Calculated properties

Formula; Symmetry; System; Theory; Shear modulus μ [GPa]; Young's modulus [GPa]
Y4N2SeS2; C2/m; -; r2SCAN meta-GGA; 45; 114
B3KN6Pb4; Im-3m, cubic; -; r2SCAN meta-GGA; 37; 96
FeCoGe4; P4/nbm; -; r2SCAN meta-GGA; 66; 167
FeN2Ti; R-3m, rhombohedral; non-spin-polarized; r2SCAN meta-GGA; 209; 513